## the reaction CH3OH* → CH3O* + H* on Mo(110) precovered with 4.5 N(CH3)2 per nm², 1.12 nm² cell
harmonic transition-state theory on RPBE//rev-vdW-DF2 results
remark: the layer rearranges into a higher form than its reference, and a lower one may exist; the reactant is unbound in this method, so this means little
log10 of the forward rate constant in s⁻¹ (200 °C): 4.5
log10 of the forward rate constant in s⁻¹ (300 °C): 5.8
log10 of the forward rate constant in s⁻¹ (400 °C): 6.7

## conversion of CH* + O* to OH* + C* on the Ir(100) slab
harmonic transition-state theory on optB88-vdW//rev-vdW-DF2 results
remark: the same calculation in rev-vdW-DF2 missed its lab check on barriers
log10 of the forward rate constant in s⁻¹ (200 °C, per site at unit coverages): -1.7
log10 of the forward rate constant in s⁻¹ (300 °C, per site at unit coverages): 0.9
log10 of the forward rate constant in s⁻¹ (400 °C, per site at unit coverages): 2.6
log10 of the backward rate constant in s⁻¹ (300 °C, per site at unit coverages): 1.8

## NH3* → NH2* + H* on Ru(0001) with 1.3 hfac ligands per nm² preadsorbed, 1.59 nm² cell, hfac: hexafluoroacetylacetonate
harmonic transition-state theory on r2SCAN+rVV10//rev-vdW-DF2 results
remark: the same calculation in rev-vdW-DF2 missed its lab check on clean surfaces' barriers
log10 of the forward rate constant in s⁻¹ (200 °C): -1.6
log10 of the forward rate constant in s⁻¹ (300 °C): 1.1
log10 of the forward rate constant in s⁻¹ (400 °C): 3.0
log10 of the backward rate constant in s⁻¹ (300 °C, per site at unit coverages): 1.4

## reaction Rh(Me-amd)(CO)2* → Rh(Me-amd)(CO)* + CO* on Rh(111) precovered with 23.5 B per nm², 1.57 nm² cell, Me-amd: N,N'-dimethylacetamidinate
harmonic transition-state theory on RPBE//rev-vdW-DF2 results
remark: the surface itself rearranges; an adsorbed state may be short-lived; the layer has a lower arrangement that the search missed; the search may have missed a lower arrangement of the layer; may be too fast, as any rise to the separated fragments isn't counted
log10 of the forward rate constant in s⁻¹ (200 °C): 6.0
log10 of the forward rate constant in s⁻¹ (300 °C): 7.8
log10 of the forward rate constant in s⁻¹ (400 °C): 9.1